Computed values

r²SCAN+rVV10 predicts that KZnScSe3 (space group P21/m) has a calculated bandgap energy of 2.0 eV.